MACE-MPA-0 (machine-learned potential) run on CoPt2Ni2 [R3m], (11-20) surface, 9.2 Å film finished: surface energy per unit area = 2.14 J/m^2